First-principles data

wurtzite AlN in P63mc, interstitial Na, charge +1, no free-carrier scattering, 1e20 defects/cm³, averaged over directions by r2SCAN + T-matrix and Boltzmann transport (remark: this method missed its lab check on dopants that give free carriers; the defect's scattering is probably a little low) → lattice thermal conductivity (T = 300 K, boundary mean free path Λ_b = 20 nm) 28.3 W/mK, lattice thermal conductivity (T = 300 K, boundary mean free path Λ_b = 100 nm) 63.5 W/mK, lattice thermal conductivity (T = 300 K, boundary mean free path Λ_b = 1000 nm) 129 W/mK
4H-silicon carbide, substitutional Ti impurity at the Si site (Ti_Si), 4H polytype, quasi-cubic (k) Si site, neutral, averaged over directions by PBEsol (partly with r2SCAN force constants) + T-matrix and Boltzmann transport (remark: the same calculation in r2SCAN missed its lab check; from a small supercell, whose images affect the defect strongly) → κ_L at room temperature with 1 × 10¹⁷ defects/cm³ 425 W/mK, κ_lat(300 K) at a defect concentration of 1×10¹⁸ cm⁻³ 417 W/mK, lattice thermal conductivity (LTC) with 1 × 10^19 defects/cm^3 at room temperature 365 W/mK, lattice thermal conductivity at room temperature for a defect concentration of 1 × 10²⁰ cm⁻³ 225 W/mK, lattice part of the thermal conductivity at room temperature with 1 × 10²¹ defects per cm³ 98.5 W/mK
corundum (aluminum oxide), interstitial Mg (Mg_i), charge +2, no free-carrier scattering, averaged over directions by r2SCAN + T-matrix and Boltzmann transport (remark: this method missed its lab check on dopants that give free carriers; the defect's scattering is probably a little low) → κ_L at room temperature with 1 × 10¹⁷ defects/cm³ 39.5 W/mK, κ_lat(300 K) at a defect concentration of 1×10¹⁸ cm⁻³ 39.4 W/mK, lattice thermal conductivity (LTC) with 1 × 10^19 defects/cm^3 at room temperature 38.5 W/mK, lattice thermal conductivity at room temperature for a defect concentration of 1 × 10²⁰ cm⁻³ 32.4 W/mK, lattice part of the thermal conductivity at room temperature with 1 × 10²¹ defects per cm³ 19.1 W/mK
monoclinic gallium(III) oxide, vacancy on the O sublattice, threefold (two tetrahedral Ga neighbors) O site, charge +2, no free-carrier scattering, 1e20 defects/cm³, averaged over directions by HSE06 (partly with r2SCAN force constants) + T-matrix and Boltzmann transport (remark: the same calculation in r2SCAN missed its lab check on dopants that give free carriers; the defect's scattering is probably a little low; a lower structure may have been missed; this charge state may not be the stable one) → lattice thermal conductivity (T = 300 K, boundary mean free path Λ_b = 20 nm) 4.61 W/mK, lattice thermal conductivity (T = 300 K, boundary mean free path Λ_b = 100 nm) 6.81 W/mK, lattice thermal conductivity (T = 300 K, boundary mean free path Λ_b = 1000 nm) 9.93 W/mK
indium gallium zinc oxide in #160, substitutional P impurity at the O site (P_O), ordered model, (3 Ga + 1 Zn)-coordinated O site, charge +1, P relaxed off the site, no free-carrier scattering, averaged over directions by r2SCAN + T-matrix and Boltzmann transport (remark: this method missed its lab check on dopants that give free carriers; the defect's scattering is probably a little low; the real, disordered material conducts heat much less well) → κ_L at room temperature with 1 × 10¹⁷ defects/cm³ 24.8 W/mK, κ_lat(300 K) at a defect concentration of 1×10¹⁸ cm⁻³ 24.7 W/mK, lattice thermal conductivity (LTC) with 1 × 10^19 defects/cm^3 at room temperature 23.7 W/mK, lattice thermal conductivity at room temperature for a defect concentration of 1 × 10²⁰ cm⁻³ 18.8 W/mK, lattice part of the thermal conductivity at room temperature with 1 × 10²¹ defects per cm³ 10.3 W/mK
diamond (carbon), O substitutional (O_C), neutral, 2 unpaired electrons, 1e20 defects/cm³ by r2SCAN + T-matrix and Boltzmann transport (remark: this method missed its lab check; leaves out scattering by the defect's spin or reorientation) → κ_lat at room temperature with the defects modeled as pure mass disorder 1990 W/mK, lattice thermal conductivity at room temperature with defect scattering from force-constant changes only 830 W/mK
zinc-blende aluminum phosphide, substitutional Sn impurity at the P site (Sn_P), charge -1, no free-carrier scattering, 1e20 defects/cm³ by HSE06 (partly with r2SCAN force constants) + T-matrix and Boltzmann transport (remark: the same calculation in r2SCAN missed its lab check on dopants that give free carriers) → κ_lat at room temperature with the defects modeled as pure mass disorder 47.6 W/mK